Calculated properties

Ba5Ca, (10-10)-oriented slab, about 13 Å thick ({11-20} on the underlying hexagonal axes), with La for the outermost Ba by DFT-r2SCAN -> WF 2.78 eV
cubic MgNi3B (Pm-3m, no. 221), V_B^{0} center, 35-atom cell, from the pure elements by SevenNet-l3i5 (machine-learned potential) -> ΔEf 0.29 eV
(110)-oriented tetragonal NiAl4 surface (I4/mmm, no. 139), 3.9 Å film by DFT-PBEsol -> density of states N(E) averaged over approximately EF ± 0.2 eV 0.554 states/eV per atom
orthorhombic ZrNb2VN4 (Imm2, no. 44) by DFT-PBEsol -> lowest optical phonon frequency at Γ (imaginary shown as negative) 171.1 1/cm
(010)-oriented orthorhombic NbW4Mo surface (Amm2, no. 38), 4.7 Å film by DFT-HSE06 -> calculated E_gap 0.00 eV
orthorhombic Ti3TaMo8 (Immm, no. 71), Fe_Mo center (next to 4 Mo, 1 Ta and 3 Ti), 1 in 24 by DFT-PBEsol -> density of states N(E) averaged over approximately EF ± 0.4 eV 0.697 states/eV per atom
SrIn5 (Cmmm), (100) surface, 7.0 Å film by DFT-r2SCAN -> WF 3.54 eV
TaAu2Cu (P4mm) by EAM (force field) -> volume per atom 15.8 Å3/atom
(110)-oriented CaCl2-type PtO2 surface, 15.9 Å film by TASK -> WF 6.88 eV
SnSiGe2 (P-4m2), Pb substituting for Si (site 2 of 2), 1 in 6 by DFT-PBEsol -> substitution energy E_sub 0.53 eV
monoclinic Ga2AlAs3 (C2, no. 5) by DFT-PBEsol -> electron effective mass 0.06 m_e
orthorhombic Ag5Cu (Amm2, no. 38) by DFT-r2SCAN -> enthalpy of formation 0.07 eV/atom